First-principles data

Calculations on the band of the O-H stretch of weakly hydrogen-bonded OH bonded to Si (the higher in wavenumber of 2 such; 2 modes per cell) at the reacting site after the step O-SiMe3* + AlCl3 → O-AlCl2* + SiMe3Cl (earlier: SiMe3(NMe2) binds at O-H and loses NMe2 as HNMe2) on α-cristobalite SiO2(101) surface with 4.9 single silanol groups per nm² (1.6 nm² surface cell) with rev-vdW-DF2 (remark: not checked against measurements; the product may have lower forms) yield an infrared intensity per cell for polarization perpendicular to the surface of 17 km/mol.